Computed values

Formula & Space group & Functional & Result \\
\hline
monoclinic Ba$_{3}$Si$_{2}$As$_{4}$ & No. 15 & r2SCAN+rVV10 & m*$_{DOS}$ (electrons) 0.56 m₀; effective density of states in the conduction band at 300 K 1.1e+19 cm⁻³; E$_{CB2}$ − E$_{CB1}$ 0.88 eV; hole eff. mass 1.8 m₀; effective hole mass for density of states calculations 3.1 m₀; effective density of states at the valence band edge at 300 K 1.4e+20 cm⁻³ \\
rhombohedral YbBr$_{3}$ (ytterbium tribromide) & No. 148 & r2SCAN+rVV10 & m*$_{DOS}$ (electrons) 8.3 m₀; effective density of states in the conduction band at 300 K 6e+20 cm⁻³; energy separation to the next conduction band of the same spin 4.40 eV; hole eff. mass 2.5 m₀; effective hole mass for density of states calculations 4.2 m₀; effective density of states at the valence band edge at 300 K 2.1e+20 cm⁻³ \\
tetragonal HgAgLiI$_{4}$ & No. 82 & r2SCAN+rVV10 & m*$_{DOS}$ (electrons) 0.41 m₀; effective density of states in the conduction band at 300 K 6.7e+18 cm⁻³; E$_{CB2}$ − E$_{CB1}$ 2.01 eV; hole eff. mass 1.2 m₀; effective hole mass for density of states calculations 2.4 m₀; effective density of states at the valence band edge at 300 K 9.5e+19 cm⁻³ \\
tetragonal DySr$_{2}$NaF$_{8}$ & No. 119 & r2SCAN & m*$_{DOS}$ (electrons) 0.54 m₀; effective density of states in the conduction band at 300 K 1e+19 cm⁻³; E$_{CB2}$ − E$_{CB1}$ 0.84 eV; hole eff. mass 3.8 m₀; effective hole mass for density of states calculations 4.2 m₀; effective density of states at the valence band edge at 300 K 2.2e+20 cm⁻³ \\